First-principles data

1. tetragonal In12YCa3 [P4/mmm]: BEEF-vdW (remark: doubtful) near-Fermi-level density of states (DOS, window half-width ≈ 0.4 eV) 0.490 states/eV per atom
2. monoclinic Ga2IrSc [P21/m], Ta substitutional on Sc, 1 in 8: optB88-vdW near-Fermi-level density of states (DOS, window half-width ≈ 0.4 eV) 0.552 states/eV per atom
3. CaLa4Te5 [I4/mmm], neutral La vacancy (site 1 of 2), 50-atom cell: HSE03 near-Fermi-level density of states (DOS, window half-width ≈ 0.4 eV) 0.415 states/eV per atom
4. tetragonal FeTiK2O6 [P4mm], Pb substitutional on Ti, 1 in 4: r2SCAN (remark: doubtful) near-Fermi-level density of states (DOS, window half-width ≈ 0.4 eV) 0.140 states/eV per atom, near-E_F spin polarization 20.35 %, total magnetic moment per cell 9.358 Bohr magnetons
5. orthorhombic Al3IrSc4 [Pmmm], neutral vacant Al site (next to 4 Al, 2 Ir and 8 Sc), 32-atom cell: r2SCAN near-Fermi-level density of states (DOS, window half-width ≈ 0.4 eV) 0.420 states/eV per atom
6. tetragonal GaNi4Sc2Ge3 [P-4m2], Sn substitutional on Ga, 1 in 4: r2SCAN near-Fermi-level density of states (DOS, window half-width ≈ 0.4 eV) 0.579 states/eV per atom
7. tetragonal AgPt6W [P4/mmm]: WC near-Fermi-level density of states (DOS, window half-width ≈ 0.4 eV) 0.710 states/eV per atom
8. SrNbIr [P4/nmm], Hf substituting for Nb, 1 in 8: r2SCAN+SOC near-Fermi-level density of states (DOS, window half-width ≈ 0.4 eV) 0.769 states/eV per atom
9. hexagonal Co2Ta9S6 [P-62m]: AM05 near-Fermi-level density of states (DOS, window half-width ≈ 0.4 eV) 0.532 states/eV per atom
10. trigonal InFe2Ba3O9 [P-3m1], Mn substitutional on Fe, 1 in 4: PBEsol near-Fermi-level density of states (DOS, window half-width ≈ 0.4 eV) 0.229 states/eV per atom, near-E_F spin polarization 20.74 %, total magnetic moment per cell 12.99 Bohr magnetons, highest spin magnetic moment among all atomic sites 2.641 Bohr magnetons
11. monoclinic RhAgF5 [C2/c]: PBEsol near-Fermi-level density of states (DOS, window half-width ≈ 0.4 eV) 0.693 states/eV per atom, near-E_F spin polarization -33.78 %, highest spin magnetic moment among all atomic sites 0.400 Bohr magnetons
12. trigonal MoWSi4C6 [P3m1], Bi substitutional on Si (site 1 of 4), 1 in 16: r2SCAN+SOC near-Fermi-level density of states (DOS, window half-width ≈ 0.4 eV) 0.316 states/eV per atom